DFT results

BBiF₁₀Sr (space group P2₁/c); r²SCAN; volume: 15 Å³/atom
Ir₅La₂P₃ (space group Ibam); r²SCAN; electrons per atom (filled shells, La 5d): 2.3; band centre from the Fermi level (filled shells, La 5d): -3.17 eV; electrons per atom (filled shells, La 4f): 0.2; band centre from the Fermi level (filled shells, La 4f): -2.07 eV; electrons per atom (filled shells, Ir 5d): 7.9; band centre from the Fermi level (filled shells, Ir 5d): -3.21 eV
As₄Ga₃K₃ (space group Pnna); r2SCAN+rVV10; distance to the next valence band: 0.00 eV
Mn₄PtZr₅ (space group P4/mmm); r²SCAN; states at Fermi level with spin-orbit coupling: 1.11 per eV per atom; cohesive energy with spin-orbit coupling: 4.81 eV/atom